Computed values

When an In atom (in C2H6In; bonded to 2 C, and to O of the surface) of reacted InMe3 (split into C2H7InO (with OH from the slab, with no bond to the surface) and CH3 (on Si)) on Si(111) slab with every first-layer Si terminated by a single OH (coverage 0.87 per nm²) is calculated with r2SCAN on r2SCAN+rVV10 geometries (remark: an idealized termination; other products may be lower), the Bader charge of In (ground state) is 1.33 e.
We ran r²SCAN on In on Ru's site in amorphous Ru80P20 (mean over sites) (remark: a learned potential made the glass) and found that its Bader charge of In is 0.66 e, its Bader volume of In is 14.1 Å³, its magnetic moment of In is 0 μB and its distance from In to its nearest atom is 2.64 Å.